DFT results

HSE06@PBE predicts that Pb3S2Se in Imm2 has a computed band gap of 0.84 eV.